Computed values

Calculations on Mg6RhAu5 (space group Cmmm) with r²SCAN yield a permittivity at 633 nm (ε1) of -18 and a permittivity at 633 nm (ε2) of 17.

Calculations on SrPtGe2 (space group R-3m) with r²SCAN yield a permittivity at 633 nm (ε1) of -1.2 and a permittivity at 633 nm (ε2) of 13.

With r²SCAN, we obtain for InYCa$_{2}$O (space group P4/mmm) a permittivity at 633 nm (ε1) of 6.7 and a permittivity at 633 nm (ε2) of 16.

Calculations on GaAgCa$_{6}$ (space group I4/mmm) with r²SCAN yield a permittivity at 633 nm (ε1) of -9.5 and a permittivity at 633 nm (ε2) of 5.0.

Calculations on Al$_{8}$AgSc$_{2}$ (space group P4/mmm) with r²SCAN yield a permittivity at 633 nm (ε1) of 9.7 and a permittivity at 633 nm (ε2) of 27.

With r²SCAN+rVV10, we obtain for PtNi$_{3}$Te$_{8}$ (space group C2/m) a permittivity at 633 nm (ε1) of -12 and a permittivity at 633 nm (ε2) of 25.

With r²SCAN, we obtain for Co2 Ge2 Sm1 (space group I4/mmm) a permittivity at 633 nm (ε1) of 2.9 and a permittivity at 633 nm (ε2) of 13.

Calculations on HfTa2Pd9 (space group I4/mmm) with r²SCAN yield a permittivity at 633 nm (ε1) of 16 and a permittivity at 633 nm (ε2) of 22.

With r²SCAN, we obtain for GaAu$_{8}$Sc$_{2}$ (space group Immm) a permittivity at 633 nm (ε1) of -8.4 and a permittivity at 633 nm (ε2) of 21.

With r²SCAN, we obtain for InCu$_{3}$ (space group I4/mmm) a permittivity at 633 nm (ε1) of -8.7 and a permittivity at 633 nm (ε2) of 6.6.

With r²SCAN, we obtain for Bi$_{2}$AgZr$_{6}$ (space group P$\bar{6}$2m) a permittivity at 633 nm (ε1) of 2.8 and a permittivity at 633 nm (ε2) of 22.

With r²SCAN, we obtain for Zn$_{3}$AuBa$_{2}$Ge$_{4}$ (space group P$\bar{4}$m2) a permittivity at 633 nm (ε1) of 5.0 and a permittivity at 633 nm (ε2) of 17.

With r²SCAN, we obtain for Zr$_{6}$N$_{5}$ (space group C2/m) a permittivity at 633 nm (ε1) of -15 and a permittivity at 633 nm (ε2) of 24.

Calculations on RhFe$_{4}$Mo (space group F$\bar{4}$3m) with r²SCAN yield a permittivity at 633 nm (ε1) of -2.6 and a permittivity at 633 nm (ε2) of 38.

With r²SCAN, we obtain for Mg6HgCd2 (space group P-62m) a permittivity at 633 nm (ε1) of -34 and a permittivity at 633 nm (ε2) of 22.

Calculations on Fe$_{4}$MoTi$_{5}$ (space group P4/mmm) with r²SCAN yield a permittivity at 633 nm (ε1) of 12 and a permittivity at 633 nm (ε2) of 37.

With r²SCAN, we obtain for NdNiSi2 (space group Cmcm) a permittivity at 633 nm (ε1) of 2.9 and a permittivity at 633 nm (ε2) of 18.

With r²SCAN, we obtain for CuPdSc (space group Cmcm) a permittivity at 633 nm (ε1) of -5.4 and a permittivity at 633 nm (ε2) of 13.

With r²SCAN, we obtain for Pd$_{5}$Sr$_{2}$As$_{4}$ (space group Fmmm) a permittivity at 633 nm (ε1) of -0.57 and a permittivity at 633 nm (ε2) of 14.

With r²SCAN, we obtain for Co2WAl (space group P4/mmm) a permittivity at 633 nm (ε1) of 3.8 and a permittivity at 633 nm (ε2) of 24.

With r²SCAN, we obtain for ordered Ba$_{0.5}$Ca$_{0.5}$Pd$_{2}$In (space group P$\bar{6}$m2) a permittivity at 633 nm (ε1) of -3.0 and a permittivity at 633 nm (ε2) of 8.1.

With r²SCAN+rVV10, we obtain for CuBa (space group R$\bar{3}$m) a permittivity at 633 nm (ε1) of -11 and a permittivity at 633 nm (ε2) of 8.6.

With r²SCAN, we obtain for ZnRhTb (space group Pnma) a permittivity at 633 nm (ε1) of -0.88 and a permittivity at 633 nm (ε2) of 23.

With r²SCAN, we obtain for Zn$_{3}$Ag$_{2}$La (space group Cmcm) a permittivity at 633 nm (ε1) of -8.7 and a permittivity at 633 nm (ε2) of 20.

Calculations on In$_{5}$Mg$_{3}$ (space group I4/mmm) with r²SCAN yield a permittivity at 633 nm (ε1) of -35 and a permittivity at 633 nm (ε2) of 22.

Calculations on Ga$_{2}$Pd$_{3}$Hf (space group P$\bar{3}$m1) with r²SCAN yield a permittivity at 633 nm (ε1) of -1.8 and a permittivity at 633 nm (ε2) of 13.

With r²SCAN+rVV10, we obtain for lanthanum monoantimonide (space group P4/mmm) a permittivity at 633 nm (ε1) of 9.7 and a permittivity at 633 nm (ε2) of 16.

With r²SCAN, we obtain for Pd$_{3}$Ca$_{2}$Ge$_{2}$ (space group Pmma) a permittivity at 633 nm (ε1) of -8.5 and a permittivity at 633 nm (ε2) of 15.

Calculations on ordered Hf$_{0.5}$Zr$_{1.5}$SnN (space group P3m1) with r²SCAN yield a permittivity at 633 nm (ε1) of 2.9 and a permittivity at 633 nm (ε2) of 18.

With r²SCAN, we obtain for Al$_{3}$Pt (space group P2$_{1}$/m) a permittivity at 633 nm (ε1) of -3.8 and a permittivity at 633 nm (ε2) of 24.

With r²SCAN, we obtain for Sc2HfRu2 (space group Cmmm) a permittivity at 633 nm (ε1) of 0.85 and a permittivity at 633 nm (ε2) of 24.

With r²SCAN+rVV10, we obtain for Pd3Te8 (space group R-3) a permittivity at 633 nm (ε1) of -6.1 and a permittivity at 633 nm (ε2) of 19.